Simulation summary

Formula  Space group  Functional  Energy offset ΔE to the next same-spin valence band [eV]
EuSeO3Br  Pnma  DFT (r2SCAN)  0.00